Zn2SSe (P3m1), +0.5% biaxial strain in the (0001) plane / OFR2 / E(ε) − E(0): 0.132 meV/atom / average in-plane normal stress (+ tensile, − compressive): 0.698 GPa
Al4NP2Sb (P-4m2), +1.6% biaxial strain parallel to (110) / MACE-MPA-0 (machine-learned potential) / E(ε) − E(0): 3.743 meV/atom / average in-plane normal stress (+ tensile, − compressive): 1.922 GPa
stannite CdCu2SiTe4 (I-42m), +1% biaxial strain parallel to (001) / PBEsol / E(ε) − E(0): 1.072 meV/atom / average in-plane normal stress (+ tensile, − compressive): 0.625 GPa
HgCu2SiSeS2Te (Cm), uniaxial [100] strain of -1.5%, laterally clamped / PBEsol / E(ε) − E(0): 2.002 meV/atom / uniaxial normal stress (compression negative): -1.996 GPa
alpha-AgGaO2 (R-3m), +3% uniaxial strain along [1-100], other dimensions held / BLYP+D3(BJ) / E(ε) − E(0): 7.148 meV/atom / uniaxial normal stress (compression negative): 5.985 GPa
SeO2 (P42/mbc), -3% biaxial strain in the (001) plane / LDA / E(ε) − E(0): 6.744 meV/atom / average in-plane normal stress (+ tensile, − compressive): -2.946 GPa
Cs2PoBrCl5 (I4mm), +1% biaxial strain parallel to (100) / PBEsol / E(ε) − E(0): 0.419 meV/atom / average in-plane normal stress (+ tensile, − compressive): 0.198 GPa
GaInSSe (P3m1), (0001) in-plane biaxial strain of +1.5%, no out-of-plane cell relaxation / LDA / E(ε) − E(0): 3.441 meV/atom / average in-plane normal stress (+ tensile, − compressive): 1.572 GPa
rhombohedral tungsten(IV) sulfide, +2.4% [1-100] uniaxial strain / GFN1-xTB (tight binding) (remark: doubtful: it relaxed to a cell whose proportions differ from the given one's by over 8%) / E(ε) − E(0): 5.650 meV/atom / uniaxial normal stress (compression negative): 4.348 GPa
beta-Ga2O3 (C2/m), +2.4% biaxial strain in the (100) plane / r2SCAN+D4 / E(ε) − E(0): 9.265 meV/atom / average in-plane normal stress (+ tensile, − compressive): 5.855 GPa
ordered In0.5Al0.5N (R3m), +3% biaxial strain parallel to (10-10) / SevenNet-0 (machine-learned potential) / E(ε) − E(0): 21.36 meV/atom / average in-plane normal stress (+ tensile, − compressive): 8.298 GPa
3R-moly disulfide, +2% [0001] uniaxial strain / r2SCAN+D3(BJ) / E(ε) − E(0): 0.714 meV/atom / uniaxial normal stress (compression negative): 0.841 GPa